1. pair of neutral Al and Co atoms in vacuum, lowest-lying state found, unrestricted orbitals: scalar-relativistic r2SCAN total spin squared ⟨S²⟩ at an interatomic distance of 0.45 Å 0.00, total spin squared ⟨S²⟩ at an interatomic distance of 0.5 Å 0.00, total spin squared ⟨S²⟩ at an interatomic distance of 0.6 Å 2.01, total spin squared ⟨S²⟩ at an interatomic distance of 0.7 Å 2.01, total spin squared ⟨S²⟩ at an interatomic distance of 0.8 Å 2.00, total spin squared ⟨S²⟩ at an interatomic distance of 0.9 Å 2.01
2. an isolated pair of neutral Co and Rb atoms, lowest electronic state found, spin-unrestricted: scalar-relativistic r2SCAN total spin squared ⟨S²⟩ at an interatomic distance of 0.25 Å 2.00, total spin squared ⟨S²⟩ at an interatomic distance of 0.3 Å 2.01, total spin squared ⟨S²⟩ at an interatomic distance of 0.35 Å 0.00, total spin squared ⟨S²⟩ at an interatomic distance of 0.4 Å 6.01, total spin squared ⟨S²⟩ at an interatomic distance of 0.45 Å 6.01, total spin squared ⟨S²⟩ at an interatomic distance of 0.5 Å 2.01
3. an isolated pair of neutral Be and I atoms, lowest electronic state found, spin-unrestricted: scalar-relativistic r2SCAN total spin squared ⟨S²⟩ at an interatomic distance of 0.125 Å 0.75, total spin squared ⟨S²⟩ at an interatomic distance of 0.15 Å 0.75, total spin squared ⟨S²⟩ at an interatomic distance of 0.2 Å 0.75, total spin squared ⟨S²⟩ at an interatomic distance of 0.25 Å 0.75, total spin squared ⟨S²⟩ at an interatomic distance of 0.35 Å 0.75, total spin squared ⟨S²⟩ at an interatomic distance of 0.4 Å 0.75
4. pair of neutral Si and Ba atoms in vacuum, lowest-lying state found, unrestricted orbitals: scalar-relativistic r2SCAN total spin squared ⟨S²⟩ at an interatomic distance of 2 Å 0.00, total spin squared ⟨S²⟩ at an interatomic distance of 2.2 Å 0.00, total spin squared ⟨S²⟩ at an interatomic distance of 2.4 Å 2.01
5. pair of neutral Co and Tl atoms in vacuum, lowest-lying state found, unrestricted orbitals: scalar-relativistic r2SCAN total spin squared ⟨S²⟩ at an interatomic distance of 0.8 Å 2.01, total spin squared ⟨S²⟩ at an interatomic distance of 0.9 Å 2.02, total spin squared ⟨S²⟩ at an interatomic distance of 1 Å 2.02, total spin squared ⟨S²⟩ at an interatomic distance of 1.1 Å 2.01, total spin squared ⟨S²⟩ at an interatomic distance of 1.2 Å 2.13, total spin squared ⟨S²⟩ at an interatomic distance of 1.3 Å 0.00
6. pair of neutral Xe and Lu atoms in vacuum, lowest-lying state found, unrestricted orbitals: scalar-relativistic r2SCAN total spin squared ⟨S²⟩ at an interatomic distance of 0.4 Å 1.76, total spin squared ⟨S²⟩ at an interatomic distance of 0.45 Å 1.75, total spin squared ⟨S²⟩ at an interatomic distance of 0.5 Å 0.75, total spin squared ⟨S²⟩ at an interatomic distance of 0.6 Å 0.75, total spin squared ⟨S²⟩ at an interatomic distance of 0.7 Å 0.75, total spin squared ⟨S²⟩ at an interatomic distance of 0.8 Å 0.75
7. pair of neutral Ne and Na atoms in vacuum, lowest-lying state found, unrestricted orbitals: scalar-relativistic r2SCAN total spin squared ⟨S²⟩ at an interatomic distance of 0.35 Å 3.75, total spin squared ⟨S²⟩ at an interatomic distance of 0.4 Å 3.75, total spin squared ⟨S²⟩ at an interatomic distance of 0.45 Å 3.75, total spin squared ⟨S²⟩ at an interatomic distance of 0.5 Å 3.75, total spin squared ⟨S²⟩ at an interatomic distance of 0.6 Å 0.78, total spin squared ⟨S²⟩ at an interatomic distance of 0.7 Å 0.78
8. pair of neutral He and Mo atoms in vacuum, lowest-lying state found, unrestricted orbitals: scalar-relativistic r2SCAN total spin squared ⟨S²⟩ at an interatomic distance of 0.3 Å 6.00, total spin squared ⟨S²⟩ at an interatomic distance of 0.35 Å 6.00, total spin squared ⟨S²⟩ at an interatomic distance of 0.4 Å 6.00, total spin squared ⟨S²⟩ at an interatomic distance of 0.45 Å 2.00, total spin squared ⟨S²⟩ at an interatomic distance of 0.5 Å 2.00, total spin squared ⟨S²⟩ at an interatomic distance of 0.6 Å 2.01
9. pair of neutral Ar and Sb atoms in vacuum, lowest-lying state found, unrestricted orbitals: scalar-relativistic r2SCAN total spin squared ⟨S²⟩ at an interatomic distance of 3.25 Å 3.75, total spin squared ⟨S²⟩ at an interatomic distance of 3.5 Å 3.75, total spin squared ⟨S²⟩ at an interatomic distance of 3.75 Å 3.75
10. an isolated pair of neutral Si and Ca atoms, lowest electronic state found, spin-unrestricted: scalar-relativistic r2SCAN total spin squared ⟨S²⟩ at an interatomic distance of 0.15 Å 2.00, total spin squared ⟨S²⟩ at an interatomic distance of 0.2 Å 2.00, total spin squared ⟨S²⟩ at an interatomic distance of 0.25 Å 2.00, total spin squared ⟨S²⟩ at an interatomic distance of 0.3 Å 2.00, total spin squared ⟨S²⟩ at an interatomic distance of 0.35 Å 0.00, total spin squared ⟨S²⟩ at an interatomic distance of 0.4 Å 0.00
11. pair of neutral S and Pb atoms in vacuum, lowest-lying state found, unrestricted orbitals: scalar-relativistic r2SCAN total spin squared ⟨S²⟩ at an interatomic distance of 0.7 Å 0.00, total spin squared ⟨S²⟩ at an interatomic distance of 0.8 Å 0.00, total spin squared ⟨S²⟩ at an interatomic distance of 0.9 Å 0.00, total spin squared ⟨S²⟩ at an interatomic distance of 1 Å 0.00, total spin squared ⟨S²⟩ at an interatomic distance of 1.1 Å 0.00, total spin squared ⟨S²⟩ at an interatomic distance of 1.2 Å 0.00
12. an isolated pair of neutral Ca and Sr atoms, lowest electronic state found, spin-unrestricted: scalar-relativistic r2SCAN total spin squared ⟨S²⟩ at an interatomic distance of 2 Å 2.03, total spin squared ⟨S²⟩ at an interatomic distance of 2.2 Å 2.06, total spin squared ⟨S²⟩ at an interatomic distance of 2.4 Å 2.10, total spin squared ⟨S²⟩ at an interatomic distance of 2.6 Å 2.14, total spin squared ⟨S²⟩ at an interatomic distance of 2.8 Å 2.16, total spin squared ⟨S²⟩ at an interatomic distance of 3 Å 1.16
13. pair of neutral H and Ge atoms in vacuum, lowest-lying state found, unrestricted orbitals: scalar-relativistic r2SCAN total spin squared ⟨S²⟩ at an interatomic distance of 0.05 Å 3.75, total spin squared ⟨S²⟩ at an interatomic distance of 0.07 Å 3.75, total spin squared ⟨S²⟩ at an interatomic distance of 0.1 Å 3.75, total spin squared ⟨S²⟩ at an interatomic distance of 0.125 Å 3.75, total spin squared ⟨S²⟩ at an interatomic distance of 0.15 Å 3.75, total spin squared ⟨S²⟩ at an interatomic distance of 0.2 Å 3.75
14. pair of neutral He and Lu atoms in vacuum, lowest-lying state found, unrestricted orbitals: scalar-relativistic r2SCAN total spin squared ⟨S²⟩ at an interatomic distance of 2.4 Å 0.90, total spin squared ⟨S²⟩ at an interatomic distance of 2.6 Å 0.90, total spin squared ⟨S²⟩ at an interatomic distance of 2.8 Å 0.90, total spin squared ⟨S²⟩ at an interatomic distance of 3 Å 0.89, total spin squared ⟨S²⟩ at an interatomic distance of 3.25 Å 0.89
15. an isolated pair of neutral Sc and Ga atoms, lowest electronic state found, spin-unrestricted: scalar-relativistic r2SCAN total spin squared ⟨S²⟩ at an interatomic distance of 1.8 Å 2.02, total spin squared ⟨S²⟩ at an interatomic distance of 2 Å 6.00, total spin squared ⟨S²⟩ at an interatomic distance of 2.2 Å 6.00, total spin squared ⟨S²⟩ at an interatomic distance of 2.4 Å 2.55
16. pair of neutral He and Rb atoms in vacuum, lowest-lying state found, unrestricted orbitals: scalar-relativistic r2SCAN total spin squared ⟨S²⟩ at an interatomic distance of 0.3 Å 0.76, total spin squared ⟨S²⟩ at an interatomic distance of 0.35 Å 0.76, total spin squared ⟨S²⟩ at an interatomic distance of 0.4 Å 0.76, total spin squared ⟨S²⟩ at an interatomic distance of 0.45 Å 0.76, total spin squared ⟨S²⟩ at an interatomic distance of 0.5 Å 0.76, total spin squared ⟨S²⟩ at an interatomic distance of 0.6 Å 0.76